Computed values

Ba2PbF6 (#71), (001) surface, 19.2 Å film by HSE06 -> computed band gap 5.64 eV